DFT results

Crystal, Case, Functional, Remark, Charge state stable for all Fermi levels in the Si band gap [e]
Si dangling bond (backed by two O and one Si) with added OH near the interface of SiO2 on Si(110), 1.4 Å into the amorphous SiO2 from interface 1, HISS, one site in one model; shallow levels aren't counted; a lower structure may be missing, 0.00